| crystal | system | method | remark | result |
|---|---|---|---|---|
| TiN(111):NH (one NH in each N site of the next layer to grow) | H2 adsorbed, surface cell area 0.93 nm², p = 10 Pa | transition-state theory on r2SCAN+rVV10 | not checked against measurements | base-10 logarithm of the equilibrium fractional coverage of the intact adsorbate at 250 °C, without reactions -7.8 |
| NbBr₅ + HCOOH → Nb(HCOO)Br₄ + HBr protolysis transition state in the gas phase | along the singlet reaction coordinate | ωB97X-D3(BJ) | - | absolute frequency of the imaginary mode 27 cm-1; sum of Hirshfeld charges on the atoms of the first reactant 0.10 e |
| a (100) superlattice of rutile TiO2 and ZrO2 | 3 and 3 cation planes in turn, stress-free, space group P2, the ideal rutile cell's axes | PBEsol | not checked against measurements | cell parameter a 4.724 angstrom; b-axis length 4.701 angstrom; c 3.146 angstrom; unit-cell volume per formula unit (V/Z) 34.93 Å³; largest departure of a unit-cell angle from 90° 0.5 degrees |
| gaseous B(OEt) | name: ethoxoboron | binary-encounter-Bethe (BEB) theory on Hartree-Fock orbitals with an ωB97M-V threshold | not checked against measurements | total EI cross section (70 eV) 8.23 Å²; total EI cross section (100 eV) 8.12 Å²; total EI cross section (200 eV) 6.56 Å²; total EI cross section (500 eV) 3.91 Å²; total EI cross section (1000 eV) 2.38 Å² |